Calculated properties

Task: estimate the revTPSS result for MnRbCl₃ [Pm-3m] (remark: doubtful).
Answer: conduction-band effective mass 3.47 mₑ

Q: What does PBEsol give for Ca₂NF [Fd-3m]?
A: The conduction-band effective mass is 0.43 mₑ.

Task: estimate the r2SCAN result for SnHf₃O₈ [P-4m2].
Answer: conduction-band effective mass 0.47 mₑ

Q: What does LDA give for ZnSn₂Mg₃O₆ [P4mm] (P = 3 GPa)?
A: The conduction-band effective mass is 0.32 mₑ.

Task: estimate the rev-vdW-DF2 result for W₄SeTe₇ [Pm] ([100] axis strained uniaxially by +2.4%).
Answer: conduction-band effective mass 0.66 mₑ

Task: estimate the HSE06 result for NbBiPb₂O₆ [R3].
Answer: conduction-band effective mass 0.76 mₑ

Q: What does PBEsol give for ZnScInO₄ [R3m] (biaxially strained by -2% in the (0001) plane)?
A: The conduction-band effective mass is 0.27 mₑ.

Task: estimate the mBJ result for beta-SnSe ([001] axis strained uniaxially by -1%).
Answer: conduction-band effective mass 0.21 mₑ

Measurements on unstrained ZnS (phase not stated) find an electron mass of 0.28 m_e (at Γ).
Task: estimate the r2SCAN result for 8H-ZnS [P63mc] (+2.4% biaxial strain in the (11-20) plane).
Answer: conduction-band effective mass 0.19 mₑ

Q: What does WC give for Mg₆Te₅Se [C2/m] ([010] axis strained uniaxially by -1.2%) (remark: doubtful)?
A: The conduction-band effective mass is 0.21 mₑ.

Q: What does r²SCAN+D3(BJ) give for InSbF₆ [C2/m] (remark: doubtful)?
A: The conduction-band effective mass is 0.59 mₑ.

Task: estimate the PBEsol result for half-Heusler NiYSb (biaxially strained by -1.6% in the (001) plane) (remark: doubtful: the gap is so narrow that the bands may be inverted).
Answer: conduction-band effective mass 0.78 mₑ

Task: estimate the r2SCAN result for Hg₂Mg₃STe₄ [R3m].
Answer: conduction-band effective mass 0.10 mₑ

Task: estimate the LDA result for PO₂ [P2₁/c].
Answer: conduction-band effective mass 0.93 mₑ

Q: What does r2SCAN give for Bi₂GeO₅ [Cmc2₁] ([010] axis strained uniaxially by -1.2%)?
A: The conduction-band effective mass is 0.51 mₑ.

Q: What does LAK give for Mg2ScSbO6 [R3]?
A: The conduction-band effective mass is 0.50 mₑ.

Q: What does TASK give for SnZrGe2O8 [P-42m]?
A: The conduction-band effective mass is 0.31 mₑ.

Q: What does HSE06+D3(BJ) give for C₁₄H₄O₁₂ [P-1]?
A: The conduction-band effective mass is 4.49 mₑ.

Task: estimate the rVV10 result for C16H4Cl4N4 [P-1] (at 0.5 GPa) (remark: doubtful).
Answer: conduction-band effective mass 2.75 mₑ

Task: estimate the WC result for Tl4CdHgS4 [P2/m].
Answer: conduction-band effective mass 0.30 mₑ

Task: estimate the PBEsol result for Ti₂ZrBa₃O₉ [Amm2] (biaxially strained by -1% in the (001) plane).
Answer: conduction-band effective mass 0.60 mₑ

Task: estimate the PBEsol result for Zn₆MgSe₅Te₂ [R3m] (remark: doubtful: the gap is so narrow that the bands may be inverted).
Answer: conduction-band effective mass 0.08 mₑ

Q: What does HSE06 give for TiCr₂CdO₆ [R3] (remark: doubtful)?
A: The conduction-band effective mass is 3.41 mₑ.

Task: estimate the r2SCAN result for AlGa₂As₃ [Cmc2₁] (ordering with Cmc21 symmetry, 33% of pairs unlike).
Answer: conduction-band effective mass 0.18 mₑ